Calculated properties

With PBE+D3(BJ), we obtain for Bi2SbAsSe3Te3 in No. 6 a mean nearest-neighbour (NN) distance of antimony for a coordination number of 6 of 2.937 Å and a mean nearest-neighbour (NN) distance of arsenic for a coordination number of 6 of 2.921 Å.